## Si(100)-(2×1), with one OH and one H on each dimer, and every OH on the same side of the row, Sn atom (bonded to 4 Cl, and to O of the surface) of intact adsorbed SnCl4, coverage 0.85 per nm²
r²SCAN ΔSCF on r²SCAN+rVV10 geometries results
remark: its lab check passed, but had no case like this; the surface is metastable, as it has a lower form; its calibration, in a metal, may not carry over; at best metastable, as a reacted form is lower; less sure, as electrons probably drifted into a level that the hole pulls down
binding energy E<sub>b</sub> of the tin 3d5/2 level with respect to the vacuum level of the surface without adsorbates (calibrated to one measured line): 492.03 eV

## hydroxylated m-HfO<sub>2</sub>(-111) surface with terminal OH, bridging OH and H<sub>2</sub>O coverages of 2.3, 2.3 and 2.3 nm⁻², Sn atom (in C8H25N4Sn; bonded to 4 N, and to 2 O of the surface) of reacted Sn(NMe2)4 (turned into C8H25N4Sn (with H from the slab, on Hf and O)), coverage 0.76 per nm²
r²SCAN ΔSCF on r²SCAN+rVV10 geometries results
remark: its lab check passed, but had no case like this; its calibration, in a metal, may not carry over; other products may be lower
binding energy E<sub>b</sub> of the tin 3d5/2 level with respect to the vacuum level of the surface without adsorbates (calibrated to one measured line): 491.26 eV

## p(2×2)-O/Ir(111) (0.25 ML, fcc hollow), Sn atom (bonded to 4 Cl, and to Ir of the surface) of intact adsorbed SnCl4, coverage 0.98 per nm²
PBEsol ΔSCF on r²SCAN+rVV10 geometries results
remark: its lab check passed, but had no case like this; its calibration, in a metal, may not carry over; at best metastable, as a reacted form is lower
Sn 3d5/2 BE (vs. E<sub>F</sub>, one-point calibration to experiment): 485.64 eV